Computed values

According to DFT-r2SCAN, the (111) surface of Sc₂CrH₆ in Fm3̄m (7.5 Å thick film) has an electron affinity of 2.10 eV.